formula & symmetry & functional & remark & result \\
\hline
Ba$_{4}$ZnTiOs$_{2}$O$_{12}$ & No. 166 & r²SCAN+U & - & maximum local magnetic moment 1.23 μB; magnetic polarization J 0.00 T; energy advantage of parallel spin alignment over the best alternative arrangement -72 meV per magnetic atom \\
CrMnFe$_{4}$As$_{2}$ & No. 129 & r²SCAN & the magnetic order is undecided & maximum local magnetic moment 3.78 μB; magnetic polarization J 0.69 T; absolute value of the spin polarization at E$_{F}$ 55 %; energy advantage of parallel spin alignment over the best alternative arrangement -70 meV per magnetic atom \\
CrPS3 & P31m & r²SCAN & - & maximum local magnetic moment 2.72 μB; magnetic polarization J 0.00 T; energy advantage of parallel spin alignment over the best alternative arrangement 0.0 meV per magnetic atom \\
MnNiAs & F-43m & PBE & - & maximum local magnetic moment 3.50 μB; magnetic polarization J 1.04 T; absolute value of the spin polarization at E$_{F}$ 100 %; energy advantage of parallel spin alignment over the best alternative arrangement 198 meV per magnetic atom \\
Ba$_{4}$Fe$_{3}$TiO$_{12}$ & No. 204 & r²SCAN+U & - & maximum local magnetic moment 3.37 μB; magnetic polarization J 0.56 T; energy advantage of parallel spin alignment over the best alternative arrangement 27 meV per magnetic atom \\
Hf$_{3}$Ga$_{2}$ & No. 127 & r²SCAN & - & maximum local magnetic moment 0.13 μB; magnetic polarization J 0.06 T; absolute value of the spin polarization at E$_{F}$ 15 %; energy advantage of parallel spin alignment over the best alternative arrangement 1 meV per magnetic atom \\
Sr2MnO3F & P4/nmm & r²SCAN+U & - & maximum local magnetic moment 3.17 μB; magnetic polarization J 0.00 T; energy advantage of parallel spin alignment over the best alternative arrangement -1 meV per magnetic atom \\
Mn$_{3}$Fe$_{2}$Se$_{6}$ & No. 5 & r²SCAN & - & maximum local magnetic moment 4.21 μB; energy advantage of parallel spin alignment over the best alternative arrangement -289 meV per magnetic atom \\
MnCuGe & No. 216 & r²SCAN & - & maximum local magnetic moment 3.91 μB; magnetic polarization J 0.95 T; absolute value of the spin polarization at E$_{F}$ 96 %; energy advantage of parallel spin alignment over the best alternative arrangement 124.4 meV per magnetic atom \\
MgMn$_{4}$O$_{8}$ & No. 8 & r²SCAN+U & - & maximum local magnetic moment 4.09 μB; magnetic polarization J 1.21 T; energy advantage of parallel spin alignment over the best alternative arrangement 6 meV per magnetic atom \\
LiNi$_{3}$FeO$_{5}$ & No. 8 & r²SCAN+U & - & maximum local magnetic moment 3.92 μB; magnetic polarization J 0.00 T; energy advantage of parallel spin alignment over the best alternative arrangement -92 meV per magnetic atom \\
MnFe$_{2}$Sn$_{2}$O$_{7}$(OH)$_{3}$ & No. 31 & r²SCAN & - & maximum local magnetic moment 3.78 μB; magnetic polarization J 0.00 T; energy advantage of parallel spin alignment over the best alternative arrangement -126 meV per magnetic atom \\